First-principles data

scalar-relativistic r²SCAN predicts that the H–Cl pair (neutral atoms, isolated) (collision: head-on, energy: CM frame, electronic state: lowest found) (remark: not checked against measurements) has a minimum interatomic separation R_min in a collision at 1 eV of 0.885 Å, a minimum interatomic separation R_min in a collision at 3 eV of 0.844 Å, a minimum interatomic separation R_min in a collision at 10 eV of 0.746 Å, a minimum interatomic separation R_min in a collision at 30 eV of 0.606 Å, a minimum interatomic separation R_min in a collision at 100 eV of 0.415 Å and a minimum interatomic separation R_min in a collision at 300 eV of 0.2434 Å.

r²SCAN ΔSCF on r²SCAN+rVV10 geometries predicts that a Si atom (bonded to 3 H and N) of intact adsorbed SiH3(NiPr2) on dried amorphous SiO₂ surface with strained, exposed Si and a free OH density of 1.4 nm⁻² (0.69 nm⁻² coverage) (remark: not checked against measurements; one small patch, and a learned potential made the glass; the surface is metastable, as it has a lower form; at best metastable, as a reacted form is lower) has a chemical shift of the silicon 2p3/2 binding energy relative to silicon bound to 3 H and N in SiH₃(NiPr₂) vapour of 0.92 eV, an initial-state part of the Si 2p3/2 shift (relative to Si bonded to 3 H and N in gaseous SiH3(NiPr2)) of 1.71 eV and a final-state (screening) part of the Si 2p3/2 shift (relative to Si bonded to 3 H and N in gaseous SiH3(NiPr2)) of -0.79 eV.

LAK on r²SCAN geometries gives an O atom (neighbours Ga at 1.84 Å (which has 4 O), Ga at 1.84 Å (3 O), Zn at 1.96 Å (4 O); 2.39 Å from the defect) at an O vacancy holding one H (charge -1; as H on metal; the missing O was bonded to 3 Ga; nearest metals Ga at 1.8 Å, Ga at 2.4 Å, Ga at 2.5 Å, Ga at 2.6 Å and Zn at 3.0 Å) in non-crystalline Ga-Zn oxide of metal composition Ga:Zn = 2:1 (remark: such values missed their lab check; a learned potential made the glass; metals trap two of the electrons, and in HSE06 such forms are almost never as stable as charge +1) a nuclear quadrupole coupling constant C_Q of ¹⁷O of 5.07 MHz and a quadrupolar asymmetry parameter ηQ of 0.43.

ωB97M-V//ωB97X-D3(BJ) predicts that gaseous Ir(hfac)(C2H4)⁺ (cation of: (ethylene)(hexafluoroacetylacetonato)iridium) has a spin degeneracy of the electronic ground state of 2.

PBE0-D3(BJ) predicts that the gas-phase reaction GaH3 + H2S → GaH2(SH) + H2 has a modulus of the imaginary harmonic frequency of the transition structure of 1103 cm^-1, a d(S-H) of the breaking bond in the transition state of 1.636 Å, a d(Ga-H) of the breaking bond in the transition state of 1.716 Å, a rTS(H-H, forming) of 1.111 Å and a d(Ga-S) of the forming bond in the transition state of 2.469 Å.

ωB97M(2)//PBE0-D3(BJ) gives the gas-phase reaction SiCl3(OiPr) → SiCl2(OiPr) + Cl a reaction enthalpy for bond cleavage at 298 K of 472.9 kJ/mol.

rev-vdW-DF2 predicts that the reaction Ru(C6H6)(chd)* → Ru(cyclo[CCHCHCHCHCH])(chd)* + H* on Ru(0001) precovered with 2.5 CN per nm² (1.59 nm² cell, chd: 1,3-cyclohexadiene) (remark: this method missed its lab check on clean surfaces' barriers) has an Ea from the adsorbed reactant of 0.76 eV and an Ea,rev (from separately adsorbed products) of 3.59 eV.

transition-state theory on ωB97M-V//r²SCAN+rVV10 gives the reaction [C5H7O2]* + Hf(MeCp)2Me(OMe) → Me* + [C5H7O2]Hf(MeCp)2(OMe)* (Hf(MeCp)2Me(OMe) = methoxo(methyl)bis(methylcyclopentadienyl)hafnium) at a full inhibitor layer of acetylacetone (enol) (bound by Hacac + OH* → C5H7O2* + H2O; 3.3 per nm²) on a-HfO₂ (6.7 OH/nm²) (1.19 nm² surface unit cell, gas-phase pressure of 10 Pa) (remark: not checked against measurements; an unconfirmed saddle; one patch of a glass that a learned potential made; with estimated vibrations) an Arrhenius Ea of the reaction from the adsorbed state at 250 °C of 2.06 eV, a common logarithm of the forward reaction rate coefficient (per second, from the adsorbed state) at 250 °C of -9.0 and a log10 of the forward turnover frequency in s⁻¹ at 250 °C, neglecting the reverse reaction of -16.5.

r²SCAN+rVV10 gives wurtzite AlN with B on 8.33% of the cation sites and Gd on 8.33% of the cation sites (stress-free, one quasi-random Al40B4Gd4N48 cell) (remark: this method missed its lab check) an ion-clamped dielectric constant perpendicular to c of 4.66 and an electronic dielectric constant along [0001] of 4.75.

a collision-limit estimate on ωB97M-V//PBE0-D3(BJ) predicts that the gas-phase reaction Sn(acnac)2 → Sn(acnac) + acnac (acnac: 4-methylamino-3-penten-2-onato) (remark: not checked against measurements) has a log10(k∞,max/s⁻¹) at 200 °C of -14.0, a log10(k∞,max/s⁻¹) at 300 °C of -7.8 and a log10(k∞,max/s⁻¹) at 400 °C of -3.4.

RPBE on rescaled r²SCAN geometries predicts that cleavage fracture on (110) planes in cubic Nb (space group Im3̄m) (split where the atomic layer spacing is 2.34 Å) (remark: not checked against measurements) has a Griffith work of fracture after relaxation in a 1×1 in-plane cell (both fracture surfaces together) of 3.88 J/m^2, a sum of the unrelaxed surface energies of the two cleavage faces (γ1 + γ2) of 3.98 J/m^2 and an ideal cleavage strength (rigid separation, estimated at the opening where the r2SCAN stress peaks) of 22.9 GPa.

ωB97M-V predicts that the gas-phase reaction GaBr3 + NH3 → GaBr2(NH2) + HBr (remark: not checked against measurements; the saddle lies below the separated products; the barrier from the reactants' complex may be much higher) has a Δ‡H (one step, 298 K, from separated reactants) of 50.7 kJ/mol, a single-step activation free energy from separated reactants at 298 K and 1 bar of 92 kJ/mol, a single-step activation free energy from separated reactants at 500 K and 1 bar of 121 kJ/mol, a single-step activation free energy from separated reactants at 700 K and 1 bar of 149 kJ/mol and an entropy of the transition state relative to the separated reactants at 298 K and 1 bar, single step of -138 J/(mol K).

HSE06 hybrid DFT gives C substituting for Al (CAl) in corundum (Al₂O₃) (global-minimum configuration found for each charge state) (remark: the supercell may bias an open shell's anisotropy; a charge isn't stable at this strain; not checked against measurements) a thermodynamic transition level ε(+1/0) relative to the valence band maximum under +2% biaxial strain in the (001) plane of 4.792 eV.

B2GP-PLYP-D3(BJ)//ωB97X-D3(BJ) predicts that the dissociative attachment process e + SiCl₂BrI → Br⁻ + SiCl₂I in the gas phase (remark: not checked against measurements) has a thermochemical threshold Eth(0 K) of 0.51 eV.

r²SCAN+rVV10 predicts that Gd on the Hf sublattice paired with a missing O atom at the 180° ferroelectric domain wall on (010) in polar orthorhombic (Pca2₁) HfO₂ (X2^- mode changes sign across the DW, polar layers unshifted (locally Pbca), q = +1, pair at (0, 0, 0) and (0.25, -0.25, -0.25) in the nonpolar reference cell, O_3c site, 1 pair/53 Å² of DW, DW motion by O shifts across the cation plane) (remark: not checked against measurements; the defect partly reverses its neighbours; the defect changes its form as the wall passes; a layer can be half reversed, so the wall's places are only nominal; the defect's form is only metastable; a lower path may be missing; uncorrected for its images' field, which can attract the wall) has an energy barrier for the domain wall to step through the defect in the easier direction of 1.056 eV, a barrier to the wall stepping through the defect in the less favourable direction of 1.259 eV, an overall energy barrier for the domain wall to pass the defect, easier direction of 1.296 eV and a ΔE_barrier for the DW to pass the defect, overall, harder direction of 1.533 eV.

PBE0-D3(BJ) gives the gas-phase reaction Ca(OEt)2 → CaH(OEt) + MeCHO (remark: not checked against measurements) a ΔH(298 K) of reaction of 229.2 kJ/mol and a reaction entropy at 298 K and 1 bar of 168 J/(mol K).

ωB97M-V//ωB97X-D3(BJ) gives the gas-phase dissociative ionization e⁻ + InMe2(GeH3) → InMe(GeH3)⁺ + CH3 + 2 e⁻ (remark: not checked against measurements) a thermochemical threshold Eth(0 K) of 8.61 eV.

r²SCAN+rVV10 gives the reaction GeH3Cl(g) → GeH3* + Cl* (dissociative adsorption) at two bonded surface atoms (bare Si and bare Si) on Si(110) surface with its remaining dangling bonds terminated by H (1.25 nm² slab cell) a TS distance between the Ge and Si atoms that become bonded of 3.19 Å, a TS distance between the Cl and Si atoms that become bonded of 2.30 Å, a TS bond length of the Ge–Cl bond that is cleaved of 2.36 Å and a lower bound on the imaginary vibrational wavenumber of the transition state of 127 cm^-1.

RPBE//rev-vdW-DF2 predicts that the reaction [CH3][N]1[SiH]2[N]([CH3])[C]12[CH3]* → cyclo[C(CH3)N(CH3)SiHN(CH3)]* on Ir(111) (remark: a pose with a barely broken bond is lower; it probably has a faster way to split; further bonds break past the saddle) has an Ea from the adsorbed reactant of 0.34 eV.

scalar-relativistic PBE0 gives an isolated pair of neutral Ge and Ba atoms (lowest electronic state found, relative to the separate atoms) (remark: not checked against measurements) an interaction potential at an internuclear distance of 1.3 Å of 62.70 eV, an interaction potential at an internuclear distance of 1.4 Å of 42.51 eV, an interaction potential at an internuclear distance of 1.5 Å of 28.59 eV, an interaction potential at an internuclear distance of 1.6 Å of 19.00 eV, an interaction potential at an internuclear distance of 1.8 Å of 7.883 eV and an interaction potential at an internuclear distance of 2 Å of 2.683 eV.

harmonic transition-state theory on rev-vdW-DF2 gives the reaction CH2CHCHC* → CHCHCHC* + H* on Al/Rh-terminated RhAl(110) (remark: this method missed its lab check on barriers) a log10(kf/s⁻¹) at 200 °C of 7.0, a log10(kf/s⁻¹) at 300 °C of 8.1, a log10(kf/s⁻¹) at 400 °C of 8.9 and a log10 of the reverse rate constant in s⁻¹ at 300 °C, per site at unit coverages of 6.8.

LC-ωPBE-D3(BJ)/SMD//B3LYP-D4 predicts that aqueous Hf-O scission with H₂SO₄ as the etching species (Hf(OH)₃-OHf(OH)₃ cluster for HfO₂) (3 extra explicit H2O, [preassociated etchant] = 1 M, via initial coordination of the entering group to the metal) (remark: this method missed its lab check; in ωB97M-V/SMD it lies below a neighboring minimum, so is no barrier from that side; includes the metal's uptake of water; the metal may hold too few waters; forms with a further bridge, which can be much lower, were left out) has a relative free energy of the second transition structure (H transfer) at 25 °C, with the sum of the isolated reactants set to zero of -142.5 kJ/mol.

ωB97M-V//ωB97X-D3(BJ) predicts that the gas-phase dissociative electron attachment e⁻ + TiCpMe → TiCp + CH3⁻ (remark: not checked against measurements; a ground state's spin is unsure) has a thermochemical threshold Eth(0 K) of 3.00 eV.

ωB97M-V//ωB97X-D3(BJ) predicts that gaseous Zn(tBu) (name: (tert-butyl)zinc) has a Zn 4s contribution to the orbital from which the electron is removed in vertical ionisation of 41 %, a C 2p contribution to the orbital from which the electron is removed in vertical ionisation of 34 %, a H 1s contribution to the orbital from which the electron is removed in vertical ionisation of 8 %, a C 2s contribution to the orbital from which the electron is removed in vertical ionisation of 5 %, a fraction of the orbital vacated by vertical ionization not spanned by the occupied free-atom shells of 12 % and a root-mean-square radius of the orbital emptied on vertical ionisation of 2.1 Å.